Crystal; Symmetry; Functional; Net moment [μB per atom]
Ta6MnFe5; Immm; r2SCAN meta-GGA; 0.4
Rb2Np(PO4)2; P-3; r2SCAN+U; 0.2
CoIr3Si2; Pmc21; r2SCAN meta-GGA; 0.0
Cr3MnIr12; P4/mmm; r2SCAN meta-GGA; 0.4
Y6PdAl; I4/mmm; r2SCAN meta-GGA; 0.0
Rb3Be2F8; R-3m; r2SCAN meta-GGA; 0.1
K2Li2USe4; C2/m; r2SCAN+rVV10; 0.2
VZn2Al8; C2/m; r2SCAN meta-GGA; 0.0